First-principles data

HISS predicts that a Cu_Ge[0] center in triclinic CuGeF6 (#2) (32 atoms/cell) has a theoretical energy separation between the highest filled and lowest empty states of 1.300 eV, a net spin magnetic moment per cell of 7 μB and a largest atomic spin magnetic moment of 1.384 μB.

HSE06 predicts that a Se_Sb center (site 1 of 2) in monoclinic Zn2Sn2AsSb3 (#5) (1 of 12 replaced) has a theoretical energy separation between the highest filled and lowest empty states of 0.000 eV.

LDA predicts that Te substituting for Sb (site 5 of 5) in In7P2Sb5 (P1) (1 in 10) has a theoretical energy separation between the highest filled and lowest empty states of 0.000 eV.

DSH predicts that a V_Al[0] center (site 1 of 2) in monoclinic In5GaAl2As8 (#6) (32 atoms/cell) (remark: doubtful: the moment doesn't fit the electron count, so bands are partly filled on this k-mesh) has a theoretical energy separation between the highest filled and lowest empty states of 0.000 eV, a net spin magnetic moment per cell of 1.75 μB and a largest atomic spin magnetic moment of 0.262 μB.

HSE06 predicts that Mo3GaSe3 (P63/m) has a theoretical energy separation between the highest filled and lowest empty states of 0.000 eV.

HSE06 predicts that an Al_Hg center in monoclinic RbHgSbSe3 (#14) (1 of 4 replaced) has a theoretical energy separation between the highest filled and lowest empty states of 0.000 eV.

r²SCAN gives an Au_Mo center (site 2 of 2) in alpha-NiMoO4 (1 of 4 replaced) a theoretical energy separation between the highest filled and lowest empty states of 0.102 eV.

LDA gives a Cl_S center (site 2 of 3) in orthorhombic Cd3HgS3Te (#25) (with 16.7% chlorine) a theoretical energy separation between the highest filled and lowest empty states of 0.000 eV.

LDA gives a Sn_In center in antiperovskite Ti3InN (1 of 8 replaced) (remark: doubtful: the moment doesn't fit the electron count, so bands are partly filled on this k-mesh) a theoretical energy separation between the highest filled and lowest empty states of 0.000 eV.

r²SCANh gives monoclinic BiSb11Te12 (#6) (close dopant pair) (remark: doubtful) a theoretical energy separation between the highest filled and lowest empty states of 0.162 eV.

DD-r²SCANH predicts that a V_Sc[0] center in tetragonal ordered Sc0.2Al0.8N (#119) (50 atoms/cell) has a theoretical energy separation between the highest filled and lowest empty states of 1.766 eV, a net spin magnetic moment per cell of 3 μB and a largest atomic spin magnetic moment of 0.568 μB.

PBEsol predicts that a V_Sb[0] center (site 4 of 4) in tetragonal In6AlSb7 (#119) (28 atoms/cell) has a theoretical energy separation between the highest filled and lowest empty states of 0.000 eV.

PBEsol gives a neutral In vacancy (site 2 of 2) in In2GaAlAs4 (P3m1) (32-atom cell) a theoretical energy separation between the highest filled and lowest empty states of 0.000 eV.

LDA gives an Al_Fe center in tetragonal PdFeCl4 (#82) (1 of 4 replaced) a theoretical energy separation between the highest filled and lowest empty states of 0.021 eV.

PBEsol gives an In_Na center (6-fold site) in hexagonal Na2AuSn3 (#194) (1 of 8 replaced) a theoretical energy separation between the highest filled and lowest empty states of 0.000 eV.

HSE06 gives Ge substituting for As (site 2 of 2) in CaAs2 (P21/m) (1 in 16) a theoretical energy separation between the highest filled and lowest empty states of 0.000 eV.

TM gives an In_Ge center (site 7 of 11) in monoclinic ordered Sn0.125Ge0.6875Si0.1875 (#6) (1 of 22 replaced) a theoretical energy separation between the highest filled and lowest empty states of 0.000 eV.

LDA gives Cd2OS (P3m1) a theoretical energy separation between the highest filled and lowest empty states of 0.000 eV.

HSE06 predicts that Nb substituting for Pt (site 1 of 2) in TiSn2Pt2Se10 (P3m1) (1 in 6) has a theoretical energy separation between the highest filled and lowest empty states of 0.162 eV and a largest atomic spin magnetic moment of 0.679 μB.

HSE06 gives a Ga_Pb center in orthorhombic Rb2PbO3 (#62) (1 of 4 replaced) a theoretical energy separation between the highest filled and lowest empty states of 1.274 eV, a net spin magnetic moment per cell of 1 μB and a largest atomic spin magnetic moment of 0.817 μB.

LDA predicts that a P_Te center (site 3 of 4) in triclinic TaTe4I (#2) (with 12.5% phosphorus) has a theoretical energy separation between the highest filled and lowest empty states of 0.000 eV.

N12 predicts that an In_Zn center in kesterite-type Cu2ZnGeTe4 (1 of 4 replaced) has a theoretical energy separation between the highest filled and lowest empty states of 0.000 eV.

HSE06+D3(BJ) predicts that Sb substituting for Sn (site 2 of 2) in Sn2PtS3Se3 (P3m1) (1 in 8) has a theoretical energy separation between the highest filled and lowest empty states of 0.000 eV.

AM05 gives a W_As center in tetragonal ADA (H6AsNO4) (1 of 4 replaced) (remark: doubtful: a missing or small moment may come from starting with too little spin, or none) a theoretical energy separation between the highest filled and lowest empty states of 0.000 eV.